Simulation summary

## theta-Al$_{2}$O$_{3}$, Si–vacancy complex (Si$_{\mathrm{Al}}$–V$_{\mathrm{O}}$), charge 0, spin 1/2, on the Al site with 4 O at a mean 1.77 Å and the O site with 3 Al at a mean 1.79 Å, about C1 symmetry, nucleus: O with 4 Al at 1.79 to 2.01 Å, 2.01 Å from the atom with the most spin
PBEsol on HSE06 geometries results
isotropic ¹⁷O hyperfine constant A$_{iso}$: -54.4 MHz
¹⁷O anisotropic hfi parameter (A∥ − a)/2: -4.86 MHz
nuclear quadrupole coupling constant of ¹⁷O: -1.10 MHz
∫(ρ↑ − ρ↓) dV over the atom's Voronoi cell: 0.047 electrons